| Compound | Space group | Case | Method | Remark | Result |
|---|---|---|---|---|---|
| wurtzite-structure ZnO with 8.33% of its cation sites occupied by Be | - | zero external stress, random alloy modelled by one Zn44Be4O48 SQS | PBEsol | not checked against measurements | c-axis longitudinal acoustic velocity with piezoelectric stiffening 6.56 km s⁻¹ |
| deprotonation of [Ni(OH)(H2O)5]²⁺ in water to give [Ni(OH)2(H2O)4]⁺ and H⁺ | - | - | PBE0-D3(BJ)/SMD//B3LYP-D4 with no outer waters and a literature proton hydration energy | the same calculation in ωB97M-V/SMD missed its lab check; the method's mean absolute error on like measurements is 4.1 log units; a ligand is largely a radical, so the oxidation state is only formal | negative base-10 logarithm of the acid dissociation constant at 25 °C 3.4 |
| clean (010)-oriented NiSi surface (Pnma convention, b shorter than a and c) | - | Br atom (bonded to Si of the surface) of reacted HBr (split into Br (on Si) and H (on Si)), coverage = 0.89/nm2 | r2SCAN on r2SCAN+rVV10 geometries | the thin slab distorts; the surface is metastable, as it has a lower form; other products may be lower | ground-state Bader charge of Br -0.67 e; q_Bader(Br) with the core hole (hole charge included) -0.04 e; ΔN_Bader of the adsorbate (core-hole state minus ground state, overestimates charge transfer) 0.37 |
| Al(CH3CH(CH2)CH3)2(acac)* → Al(CH3CH(CH2)CH3)2* + acac* on the Al/Sc-terminated Al3Sc(111) surface | - | acac: acetylacetonate | rev-vdW-DF2 | this method puts whole depositions too far uphill | reaction energy with each species adsorbed separately -0.26 eV |
| OH-terminated amorphous HfO2 (6.7 OH nm⁻²) | - | Cl atom (bonded to Zr) of intact adsorbed ZrCl4, coverage = 0.84/nm2 | PBEsol ΔSCF on r2SCAN+rVV10 geometries | its lab check passed, but had no case like this; one small patch, and a learned potential made the glass; a bond of the surface opens | chlorine 2p3/2 ionisation energy referred to the adsorbate-free surface's vacuum level after calibration against a single measured line 202.98 eV |
| otherwise H-covered Si(001)-2×1 with unrebonded SB steps | - | reaction SiH2Cl2(g) → SiH2Cl* + Cl* (dissociative adsorption) at two neighbouring atoms of a step's edge (bare Si and bare Si), 4.73 nm² cell | r2SCAN+rVV10 | - | ZPE shift of the forward reaction barrier, from the adsorbed state -0.02 eV; ZPE contribution to the saddle-point energy relative to the separated reactants -0.01 eV; ΔE_ZPE of adsorption, prior to reaction 0.02 eV; ZPE contribution to the overall reaction energy, from the separated reactants to the product 0.03 eV |
| CCHCC on the Si-terminated PtSi(011) surface (axes b < a < c) | - | - | rev-vdW-DF2 | this method missed its lab check | ΔE_form (ref. CH4(g) and H2(g)) 7.10 eV |
| gas-phase dissociative electron attachment e⁻ + GeMeF → GeMe + F⁻ | - | - | ωB97M-V//ωB97X-D3(BJ) | not checked against measurements | thermochemical onset at 0 K 2.12 eV |
| half-monolayer (2×1) phase of O in triply coordinated sites on Mo(110) | - | surface Mo atom (bonded to O and 10 Mo, and to N of the adsorbate; 1.1 Å below the adsorbate-free surface's top heavy atom) beside intact adsorbed imidazole, coverage = 0.89/nm2 | r2SCAN+rVV10 | at best metastable, as a reacted form is lower | Mo–O bond length 2.05 Å; minimum bond distance r_min(Mo–Mo) 2.58 Å; Mo-Mo bond length (max) 3.18 Å; r(Mo_surf–N_ads) 2.50 Å |
| Al0.67Sc0.33N, layered hexagonal, buckling suppressed by constraint, Y dopant on 12.5% of cation sites | - | zero external stress, random alloy modelled by one Al26Sc16Y6N48 SQS | PBEsol | not checked against measurements | unit-cell parameter a 3.514 Å; c-axis lattice parameter 4.406 Å |
| wurtzite Al0.67Sc0.33N with hafnium substituted on 12.5% of cation sites and a compensating cation-vacancy concentration of 4.17% of cation sites | - | zero external stress, random alloy modelled by one Al24Sc16Hf6N48 SQS | r2SCAN+rVV10 | this method missed its lab check; functionals disagree widely | electromechanical coupling factor kt² 29.0 % |
| CCHCHCHCCC adsorbed on the Al/Ni termination of NiAl(110) | - | - | RPBE//rev-vdW-DF2 | the same calculation in rev-vdW-DF2 missed its lab check | ΔE_form (ref. CH4(g) and H2(g)) 12.29 eV |
| gas-phase reaction AlH(CH3)Br → AlH(CH3) + Br | - | - | ωB97M-V//PBE0-D3(BJ) | not checked against measurements | ΔH_r(T = 298 K) 438.5 kJ/mol |
| amorphous InGaZnO4 of low density (5.53 g/cm³) | - | O atom (of a hydroxyl; neighbours Ga at 1.89 Å (which has 4 O), In at 2.16 Å (6 O); H at 1.010 Å; 1.01 Å from the defect) at interstitial H (charge -1; as a hydroxyl; nearest metals Ga at 2.3 Å, Zn at 2.6 Å, In at 2.8 Å, In at 2.8 Å and Zn at 2.9 Å) | r2SCAN ΔSCF | a learned potential made the glass; it may ionize in a larger cell; metals trap two of the electrons, and in HSE06 such forms are almost never as stable as charge +1; includes a lasting rearrangement of the glass; without the cell's charged background, about 0.2 eV higher per unit of positive charge | O 1s core-level binding energy shift relative to the O average in the defect-free film 1.25 eV |
| Ag_4 on clean W-terminated WC(0001) | - | adsorption only, no surface reaction | RPBE | the same calculation in r2SCAN+rVV10 missed its lab check; a larger cell may hold a lower, longer shape | energy of the heaped or upright form less the flat-lying form 0.28 eV |
| vacancy-compensated Ca-substituted B1-AlN (dopant cation fraction 18.8%, 6.25% of N sites empty) | - | zero external stress, random alloy modelled by one Al39Ca9N45 SQS | LDA | the same calculation in r2SCAN+rVV10 missed its lab check | relative energy (wurtzite phase = 0) 181.0 meV per formula unit |
| reaction Al(Me-amd)(CH3)* → Al(Me-amd)* + CH3* on Al-terminated θ-CuAl2(001) precovered with 8.2 N per nm² | - | 1.46 nm² cell, Me-amd: N,N'-dimethylacetamidinate | rev-vdW-DF2 | this method missed its lab check on clean surfaces' barriers; the surface itself rearranges; the saddle has no imaginary mode on a rigid slab; the search may have missed a lower arrangement of the layer; may include a further rebuilding of the surface | transition-state energy relative to the adsorbed reactant 1.43 eV; reverse activation energy relative to the separately adsorbed products 0.45 eV |
| bilayer of a-HfO2 on top of a-Al2O3 | - | O atom (bonded to 3 Al at 1.79 to 2.19 Å and 1 Hf at 2.34 Å; 2.4 Å from the defect's centre; 1.5 Å into the amorphous Al2O3 from the interface) at an O vacancy (charge +2; 0.3 Å into the amorphous Al2O3 from the interface) in a stack | r2SCAN ΔSCF on HSE06 geometries | atoms' shifts narrowly missed their lab check; one small model of the interface; includes a wider rearrangement of the stack; atoms move off their sites; the defect has rebonded away from its first site | O 1s CLS vs. the same atom with the defect absent 0.60 eV |
| amorphous phase of In-Ga-Zn-O with 3:1:1 cation stoichiometry | - | O atom (bonded to 3 In and 1 Zn; 3.62 Å from the defect) at an O vacancy (charge 0; the missing O was bonded to 2 In and 2 Zn; nearest metals In at 1.8 Å, Zn at 2.0 Å, Zn at 2.1 Å, In at 2.4 Å and Zn at 3.2 Å) | HSE06 on r2SCAN geometries | such values missed their lab check; a learned potential made the glass | ¹⁷O NMR quadrupolar coupling parameter C_Q 1.91 MHz |
| SiIN(CH3)2* → SiN(CH3)2* + I* on the Si-terminated C54-TiSi2(111) surface | - | - | rev-vdW-DF2 | this method missed its lab check | transition-state energy relative to the adsorbed reactant 0.43 eV |
| Ni2Al3 | P-3m1 | H trapped at a vacancy of Ni, H next to 2 Al | r2SCAN | - | lowest of the three local vibrational mode energies of H (host atoms fixed) 37 meV; intermediate ħω of the three localized H modes in a rigid host lattice 97 meV; vibrational quantum hν of H in a rigid host (stiffest of three modes) 170 meV |
| amorphous Si3N4 with 4.3 NH2 and 4.3 NH per nm² | - | reaction [C5H7O2]* + Ru(chd)(CO)3 → [C5H7O2]Ru(chd)(CO)2* + CO (Ru(chd)(CO)3 = tricarbonyl(1,3-cyclohexadiene)ruthenium) at a full inhibitor layer of acetylacetone (enol) (bound by Hacac + NH2* → C5H7O2* + NH3; 3.4 per nm²), less one molecule per cell,, 1.16 nm² cell | r2SCAN+rVV10 | not checked against measurements; its edge-sharing tetrahedra may be unusually reactive; one patch of a glass that a learned potential made; the separated products may be too high; the slab has a lower form | ΔE_rxn (separated reactants → separated products) 0.82 eV |
| the aqueous cleavage of the Si-N bond of Si(NH2)-NH at a corner of the cage Si4(NH)6, whose other corners bear H (a cluster model of silicon nitride) by acid hydrolysis with H3O⁺ | - | 3 further explicit waters, etchant at 1 mol/L, associative path | ωB97M-V/C-PCM//B3LYP-D4 | this method missed its lab check; the change with temperature is unreliable; ωB97M-V's Si-N barriers are far below those from measured etch rates | lg(k/s⁻¹) per bond from Eyring theory at 80 °C and c(etchant) = 1 mol/L 10.9; lg(k/s⁻¹) per bond from Eyring theory at 160 °C and c(etchant) = 1 mol/L 10.7 |
| the aqueous cleavage of the Si-N bond of Si(OH)2-NH in the ring Si(OH)2NH(SiH2NH)2 (a cluster model of silicon nitride) by OH⁻ | - | 3 further explicit waters, etchant at 1 mol/L, associative path | ωB97M-V/SMD//B3LYP-D4 | this method missed its lab check; the change with temperature is unreliable; ωB97M-V's Si-N barriers are far below those from measured etch rates | Gibbs free energy barrier at 80 °C (largest rise from the reactants or any preceding minimum) 65.6 kJ/mol; lg(k/s⁻¹) per bond from Eyring theory at 80 °C and c(etchant) = 1 mol/L 3.2 |